Calculated properties

| compound | case | functional | remark | excess stress per face along the cell's 7.11 Å edge (positive if tensile) [N/m] | excess stress per face perpendicular to the cell's 7.11 Å edge (positive if tensile) [N/m] | magnitude of the shear excess stress per face along the cell's 7.11 Å edge [N/m] |
|---|---|---|---|---|---|---|
| free-standing (111) slab of polar orthorhombic (Pca21) HfO2 with 8 cation layers | polar axis along c, 4 O per surface replaced by 2 F each, per 45 Å² cell | r²SCAN+rVV10 | not checked against measurements; includes the effect of the field from its faces' net charge | -1.15 | -0.04 | 0.20 |